Calculated properties

bare Ru(0001), surface Ru atom (bonded to 9 Ru, and to I of the adsorbate; level with the adsorbate-free surface's top heavy atom; one of 8 alike) beside intact adsorbed HfI4, coverage 0.99 per nm² | PBEsol ΔSCF on r2SCAN+rVV10 geometries (remark: its lab check passed, but had no case like this; partly dissociated, with a bond stretched by over 18%) | Ru 3d5/2 core-level binding energy relative to EF (calibrated against one experimental peak) 279.69 eV | ΔEB(Ru 3d5/2) relative to the substrate line -0.30 eV